According to r2SCAN, the Y_{Ti} defect in anatase titanium dioxide (M_tot = 1 μ_B at q = 0, M_tot = 0 μ_B at q = -1) (remark: the same atoms are lower as another defect; the host also self-traps holes; such energies were too low in their lab check) has a vertical optical ionization energy, hole to the valence band, initial charge state 0 of 1.55 eV.
At the DD-r²SCAN level, Ti on La's site in hexagonal La2O3 in P-3m1 (net spin 1 μB at charge +2 and 0 μB at charge +1) (remark: the host also self-traps holes; such values missed their lab check) shows a vertical optical ionization energy, hole to the valence band, initial charge state +2 of 2.29 eV.
At the HSE06 level, the v_{O}-Ga_{Hf} associate in HZO in Pc (O site, CN = 2 Hf + 1 Zr, ⟨d⟩ = 2.11 Å, M = 1 μB (q = -2) and 0 μB (q = -3)) (remark: it has rearranged away from the named sites; such energies were too low in their lab check) shows a Franck-Condon photoionization energy for electron release from charge -3 of 1.31 eV.
According to r2SCAN, the F_{i}-S_{Si} associate in diamond cubic silicon (M_tot = 0 μ_B at q = +1, M_tot = 1 μ_B at q = 0) (remark: it has rearranged away from the named sites; depends on the cell's size; such energies were too low in their lab check) has a Franck-Condon photoionization energy for electron release from charge 0 of 0.05 eV, a vertical emission energy for radiative capture of a hole by the defect in charge state 0 of 0.72 eV and a vertical optical ionization energy, hole to the valence band, initial charge state +1 of 0.75 eV.
According to r2SCAN, the O_{i}-P_{Si} associate in β-silicon nitride (net spin moment: 1 μB for charge -2, 0 μB for charge -3, metastable defect configuration for charge -3) (remark: one charge is never the lowest (negative U); such energies were too low in their lab check) has a Franck-Condon photoionization energy for electron release from charge -3 of 2.64 eV and a vertical emission energy for radiative capture of a hole by the defect in charge state -3 of 2.35 eV.
At the HSE06 level, the Mg_{Zr} defect in monoclinic zirconia (M_tot = 1 μ_B at q = -1, M_tot = 0 μ_B at q = -2) (remark: one charge is never the lowest (negative U); the host also self-traps holes; such energies were too low in their lab check) shows a vertical optical ionization energy, hole to the valence band, initial charge state -1 of 2.47 eV.
According to r2SCAN, the H_{i}-Ca_{Ga} associate in beta-gallium oxide (Ga sublattice position coordinated by 6 O atoms, mean separation 2.00 Å, total spin magnetization 1 μB (charge state +1), 0 μB (charge state 0)) (remark: one charge would lose its carrier to a band; the host also self-traps holes; such energies were too low in their lab check) has a vertical optical ionization energy, hole to the valence band, initial charge state +1 of 0.32 eV.
According to r2SCAN, the Al_{i} defect in corundum (alumina) (M_tot = 1 μ_B at q = +2, M_tot = 0 μ_B at q = +1) (remark: one charge is never the lowest (negative U); such energies were too low in their lab check) has a Franck-Condon photoionization energy for electron release from charge +1 of 3.45 eV, a vertical emission energy for radiative capture of a hole by the defect in charge state +1 of 3.70 eV and a vertical optical ionization energy, hole to the valence band, initial charge state +2 of 7.12 eV.
According to HSE06, the v_{N}-Ge_{Al} associate in wurtzite aluminum nitride (net spin moment: 1 μB for charge -1, 0 μB for charge -2, metastable defect configuration for charge -2) (remark: one charge is never the lowest (negative U); such energies were too low in their lab check) has a Franck-Condon photoionization energy for electron release from charge -2 of 1.36 eV and a vertical emission energy for radiative capture of a hole by the defect in charge state -2 of 4.23 eV.
According to DD-r²SCAN, the F_{i} defect in bixbyite indium oxide in Ia-3 (M_tot = 1 μ_B at q = 0, M_tot = 0 μ_B at q = -1) (remark: the host also self-traps holes; such values missed their lab check) has a vertical optical ionization energy, hole to the valence band, initial charge state 0 of 3.31 eV.
According to r2SCAN, Sn on In's site next to W on In's site in InGaZnO4 in P2/m (with its cations ordered, on the In site with 6 O neighbours at a mean 2.19 Å and the In site with 6 O neighbours at a mean 2.19 Å, net spin 1 μB at charge +3 and 2 μB at charge +2, in a metastable form at charge +3) (remark: the pair isn't bound at some charges; such energies were too low in their lab check) has a Franck-Condon photoionization energy for electron release from charge +2 of 1.26 eV and a vertical emission energy for radiative capture of a hole by the defect in charge state +2 of 0.53 eV.
At the HISS level, the Si_{Hf} defect in o-hafnium oxide in Pca21 (net spin moment: 0 μB for charge 0, 1 μB for charge -1, metastable defect configuration for charge 0) (remark: such values missed their lab check) shows a Franck-Condon photoionization energy for electron release from charge -1 of 3.71 eV and a vertical emission energy for radiative capture of a hole by the defect in charge state -1 of 3.25 eV.
According to HISS, F on O's site in cubic Y2O3 in Ia-3 (net spin 1 μB at charge 0 and 0 μB at charge -1, in a metastable form at charge -1) (remark: a lower electronic state was found; such values missed their lab check) has a Franck-Condon photoionization energy for electron release from charge -1 of 1.11 eV.
At the r2SCAN level, the N_{i}-S_{C} associate in 4H-silicon carbide (C(h) site, total magnetization 0 μ_B (q = +1) and 1 μ_B (q = 0), metastable structure at q = 0) (remark: one charge is never the lowest (negative U); such energies were too low in their lab check) shows a Franck-Condon photoionization energy for electron release from charge 0 of 0.77 eV and a vertical emission energy for radiative capture of a hole by the defect in charge state 0 of 1.83 eV.
At the r2SCAN level, the Au_{Ti} defect in antiferrodistortive strontium titanate (M_tot = 0 μ_B at q = +1, M_tot = 1 μ_B at q = 0) (remark: one charge is never the lowest (negative U); depends on the cell's size; may include a distortion of the host itself; such energies were too low in their lab check) shows a Franck-Condon photoionization energy for electron release from charge 0 of 2.03 eV and a vertical emission energy for radiative capture of a hole by the defect in charge state 0 of 0.27 eV.